DFT results

Compound	System	Method	Remark	Result
GaN (wurtzite), Lu content 16.7% of cation sites	(0001) film, -1% biaxial strain, one Ga40Lu8N48 SQS	r2SCAN+rVV10	-	mean Born effective charge of Ga (perpendicular to c) 2.66 e; mean Born effective charge of Ga (along c) 2.78 e; mean Born effective charge of Lu (perpendicular to c) 2.86 e; mean Born effective charge of Lu (along c) 3.13 e; mean Born effective charge of N (perpendicular to c) -2.69 e; mean Born effective charge of N (along c) -2.84 e
β-Si3N4 (0001) surface without adsorbates	surface Si atom (bonded to 4 N; 0.6 Å below the adsorbate-free surface's top heavy atom) beside reacted WF6 (split into F4W (on N and Si) and 2 × F (on Si)), surface concentration Γ = 0.67 nm⁻²	r2SCAN on r2SCAN+rVV10 geometries	the surface is metastable, as it has a lower form; other products may be lower	Bader charge of Si (ground state) 2.94 e; Bader charge of Si (with the core hole, counting its charge) 2.60 e
first Si-Ge hydrolysis transition state (SiGe cluster model SiH2(OH)-GeH3, aqueous)	3 further explicit waters, in pure water, associative path; at this point: Si-O forms and 2 H transfers	ωB97M-V/SMD//B3LYP-D4	-	Si-Ge Wiberg bond order (bond to the leaving group) 0.65; intrinsic atomic orbital charge on the central Si 1.12 e; intrinsic atomic orbital charge on the leaving Ge -0.09 e; Si-O Wiberg bond order (forming bond) 0.52
ZrO2:Gd (Pca2₁, 6.25% cation-site substitution, 1.56% of O sites vacant for charge balance)	(001) thin film, +3% epitaxial strain, one Zr30Gd2O63 SQS supercell, lowest unconstrained path found for ferroelectric switching of 32 f.u.	r2SCAN+rVV10	not checked against measurements; the path passes a structure below both polar states	switching barrier 4.1 meV per formula unit
InGaZnO4 (amorphous, low density, 4.75 g/cm³)	Ga atom (bonded to 4 O at 1.85 to 1.88 Å), quenched, defect-free, sample ID 5	LAK on r2SCAN geometries	such values missed their lab check; a learned potential made the glass	quadrupole coupling C_Q of ⁷¹Ga 5.7 MHz
polar orthorhombic (Pca21) HfO2 with Ce on 12.5% of the cation sites	fully relaxed, single Hf28Ce4O64 SQS	DFT (PBEsol)	-	lattice constant a 5.266 Å; lattice constant b 5.071 Å; lattice constant c 5.102 Å
gas-phase dissociation HfF4(thf)⁺ (in loosely held pieces) → HfF3(thf) + F⁺	thf: tetrahydrofuran	ωB97M-V//ωB97X-D3(BJ)	not checked against measurements	dissociation energy at 0 K 14.44 eV
a free-standing (-101) film of 8 cation layers cut from monoclinic (P21/c) HfO2	at +3% biaxial strain, bare	r2SCAN+rVV10	not checked against measurements	mean bond length in cation layer 1 (counted from the surface, mean of both faces) 2.040 Å; mean bond length in cation layer 2 (counted from the surface, mean of both faces) 2.140 Å; mean bond length in cation layer 3 (counted from the surface, mean of both faces) 2.171 Å; mean bond length in cation layer 4 (counted from the surface, mean of both faces) 2.143 Å